Calculations on Ag4Bi (Ccce, orthorhombic) (at p = 0.5 GPa) with r2SCAN meta-GGA yield a density of states within about 0.2 eV of the Fermi energy of 0.300 states/eV per atom.